{"formula": "SrMg2As2", "sg": "P-3m1", "xc": "r²SCAN+rVV10", "crystallographic density Dx [g/cm^3]": 3.83, "decomposition energy (negative if stable) [meV per atom]": -130, "atomisation energy per atom [eV per atom]": 3.50}
{"formula": "Li3CuS8", "sg": "P21212", "xc": "r2SCAN meta-GGA", "crystallographic density Dx [g/cm^3]": 2.75, "decomposition energy (negative if stable) [meV per atom]": 67, "atomisation energy per atom [eV per atom]": 3.22, "DOS(EF) [per eV per atom]": 0.37}